First-principles data

We ran HSE06 on the (010) face of orthorhombic HgCd4S4Te (Imm2, #44) (8.5 Å film) and found that its ionization energy is 5.7 eV.
We ran sX-LDA on the (010) surface of Fr4RbBr5 (Immm) (14.5 Å film) and found that its ionization energy is 6.4 eV.
When the (100) face of tetragonal BiMgCa (I4/mmm, #139) (4.5 Å film) is calculated with HSE06 (remark: doubtful: this k-mesh is coarse for a metal), the ionization energy is 3.7 eV.
When a sheet of InTe (R-3m) (2 layers) is calculated with r2SCAN+D4+SOC, the ionization energy is 5.2 eV.
When a sheet of HfZrS3Te (Pm) (2 layers) is calculated with r2SCAN+D3(BJ) (remark: doubtful), the ionization energy is 5.2 eV.
We ran HSE06 on the (110) face of tetragonal barium chromate (I4_1/amd, #141) (8.3 Å film) and found that its ionization energy is 7.9 eV.
We ran PBEsol on the (100) surface of CdHg2S3 (Cmc21) (18.6 Å film) and found that its ionization energy is 5.6 eV.
We ran HISS on the (11-20) surface of KCuTe (P-6m2) (19.7 Å film) and found that its ionization energy is 4.4 eV.